* a-SiO2 surface at a coverage of 4.1 OH/nm², band of the bend of OH bonded to Si (the highest in wavenumber of 3 such; one mode per cell) at the reacting site before the step O-H* + SiMe2(NMe2)2 → O-SiMe(NMe2)2* + CH4, 1.5 nm² cell: rev-vdW-DF2 (remark: not checked against measurements; one small patch, and a learned potential made the glass) infrared intensity (per cell, field normal to the surface) 22 km/mol